Compound & Space group & Functional & Remark & Mixing energy relative to Ba2LiCuAs2 and Ba2CuAgAs2 in the Amm2 structure [meV/atom] \\
\hline
Ba4LiCu2AgAs4 & Cm, monoclinic & DFT (LDA) & doubtful: it includes the strain energy of another functional's geometry & -8.972 \\